a-SiO2 with a surface OH coverage of 4.1 per nm², reaction O-[C10H23Si]* + MoCl5 → O-MoCl4* + [C10H23Si]Cl at a full inhibitor layer of (dimethylamino)dimethyl(octyl)silane (bound by SiMe2(nOct)(NMe2) + H* → SiC10H23* + C2H7N; 2.8 per nm²), in-plane cell area 1.45 nm², pressure of the gas 10 Pa / transition-state theory on HSE06-D3(BJ)//r²SCAN+rVV10 (remark: not checked against measurements; one patch of a glass that a learned potential made; the slab has a lower form; with estimated vibrations) / Arrhenius activation energy of the reaction from the adsorbed state (400 °C): 2.63 eV / log10 of the rate constant of the reaction from the adsorbed state in s⁻¹ (400 °C): -7.5 / log10 of the reverse rate constant in s⁻¹ (400 °C): 4.5 / log10 of the reaction probability per collision (400 °C): -17.8
bare Cu(111), reaction Ru(PhEt)(Et-chd) → Ru(PhEt)* + Et-chd* (Ru(PhEt)(Et-chd) = (1-ethyl-1,4-cyclohexadiene)(ethylbenzene)ruthenium), 1.48 nm² cell, gas at 10 Pa / transition-state theory on optB88-vdW//r²SCAN+rVV10 (remark: r2SCAN+rVV10 missed its lab check on sticking probabilities; a higher saddle may lie on the way; its electronic state is in doubt; the path was followed in a higher electronic state; the saddle covers only part of the step; the saddle may be that of another motion) / Arrhenius activation energy of the reaction from the adsorbed state (250 °C): 0.91 eV / log10 of the rate constant of the reaction from the adsorbed state in s⁻¹ (250 °C): 5.8 / log10 of the reverse rate constant in s⁻¹ (250 °C): -1.4 / log10 of the forward rate per site in s⁻¹, ignoring the reverse reaction (250 °C): 2.4
a-HfO2 with a surface OH coverage of 6.7 per nm², reaction O-H* + InMe3 → O-InMe2* + CH4 (InMe3 = trimethylindium) at a full inhibitor layer of aniline (bound by aniline + OH* → C6H6N* + H2O; 4.2 per nm²), less one molecule per cell,, in-plane cell area 1.19 nm², pressure of the gas 10 Pa / transition-state theory on ωB97M-V//r²SCAN+rVV10 (remark: not checked against measurements; one patch of a glass that a learned potential made; with estimated vibrations) / Arrhenius activation energy of the reaction from the adsorbed state (250 °C): 0.42 eV / log10 of the rate constant of the reaction from the adsorbed state in s⁻¹ (250 °C): 5.6 / log10 of the reverse rate constant in s⁻¹ (250 °C): -6.8 / Arrhenius activation energy of desorption of the gaseous product (250 °C): 0.11 eV / log10 of the rate constant of desorption of the gaseous product in s⁻¹ (250 °C): 11.9 / log10 of the reaction probability per collision (250 °C): -3.4
pristine (100) surface of TiN, reaction [C4H9S]* + TiBr4 → Br* + [C4H9S]TiBr3 at a full inhibitor layer of butanethiol (bound by BuSH → C4H9S* + ½ H2; 5.6 per nm²), in-plane cell area 1.78 nm², pressure of the gas 10 Pa / transition-state theory on optB88-vdW//r²SCAN+rVV10 (remark: not checked against measurements; a higher saddle may lie on the way; from a constrained structure, not a true saddle; the reference layer relaxed to a lower form; the top may be a constrained point on the way into the layer; with estimated vibrations) / Arrhenius activation energy of the reaction from the adsorbed state (400 °C): 2.99 eV / log10 of the rate constant of the reaction from the adsorbed state in s⁻¹ (400 °C): -10.3 / log10 of the reaction probability per collision (400 °C): -24.3
bare Ru(10-10) slab, reaction HfCl4 → HfCl3* + Cl* at a full inhibitor layer of aniline (bound by aniline → C6H6N* + ½ H2; 3.3 per nm²), less one molecule per cell,, in-plane cell area 0.92 nm², pressure of the gas 10 Pa / transition-state theory on r²SCAN+rVV10 (remark: not checked against measurements; r2SCAN+rVV10's magnetism here may be an artefact; with estimated vibrations) / Arrhenius activation energy of the reaction from the adsorbed state (250 °C): 0.50 eV / log10 of the prefactor of the reaction from the adsorbed state in s⁻¹ (250 °C): 13.1 / log10 of the rate constant of the reaction from the adsorbed state in s⁻¹ (250 °C): 8.3 / log10 of the reverse rate constant in s⁻¹ (250 °C): 3.7 / log10 of the forward rate per site in s⁻¹, ignoring the reverse reaction (250 °C): 4.1
bare W(110) slab, reaction [C3H4F3S]* + HfCl4 → Cl* + [C3H4F3S]HfCl3 at a full inhibitor layer of CF3C2H4SH (bound by CF3C2H4SH → C3H4SF3* + ½ H2; 6.1 per nm²), less one molecule per cell,, in-plane cell area 1.48 nm², pressure of the gas 10 Pa / transition-state theory on optB88-vdW//r²SCAN+rVV10 (remark: not checked against measurements; from a constrained structure, not a true saddle; the reference layer relaxed to a lower form; the top may be a constrained point on the way into the layer; with estimated vibrations) / Arrhenius activation energy of the reaction from the adsorbed state (250 °C): 1.69 eV / log10 of the rate constant of the reaction from the adsorbed state in s⁻¹ (250 °C): -4.6 / log10 of the reverse rate constant in s⁻¹ (250 °C): 5.9 / log10 of the reaction probability per collision (250 °C): -17.3